crystal; space group; system; theory; remark; result
Sn2ZrS6; P-31m; 2D slab, N = 2 layers; rVV10; doubtful: the cells may differ in a second way, such as a distortion that only some of them made, so their differences needn't come from the stated change; electron affinity (EA) 6.0 eV
NbTaBiAlO8; P2; -; MACE-MPA-0+D3(BJ) (machine-learned potential); -; average volume per atom 12 Å3/atom
CdAg2SiS4; I-42m; -; PET-MAD-S 1.6 (machine-learned potential); -; average volume per atom 22 Å3/atom
WOs2Ga; P4/mmm; -; r2SCAN; -; density of states within about 0.4 eV of the Fermi energy 0.550 states/eV per atom
NbCu3SeTe3; R3m; point defect P(Se), on 1 of 4 sublattice sites; PBEsol; -; substitution energy 1.3 eV
MgGeSb2; P3m1; (11-20) surface, 8.9 Å film; r2SCAN; -; electron affinity (EA) 4.7 eV
GaPdLa; P31m; point defect Zn(Ga), on 1 of 9 sublattice sites; r2SCAN+SOC; doubtful: it includes the strain energy of another functional's geometry; substitution energy 0.5 eV
Al5FeHf; P4/mmm; point defect Co(Fe), on 1 of 4 sublattice sites; MACE-MPA-0 (machine-learned potential); -; substitution energy -0.4 eV
Cr2W; -; film, in (10-10) orientation,, roughly 8 angstroms thick; SOGGA; -; workfunction 4.5 eV
Sc3TaNb2C6; C2/m; (010) surface, 9.5 Å film; rev-vdW-DF2; -; workfunction 3.8 eV
IrKTeSe; C2/m; -; r2SCAN; doubtful; electron band mass 0.32 mₑ
iron diboride; P6_3/mmc; (10-10) surface, d_slab = 7.2 Å; optPBE-vdW; doubtful: it includes the strain energy of another functional's geometry; surface energy per unit area 2.5 J/m²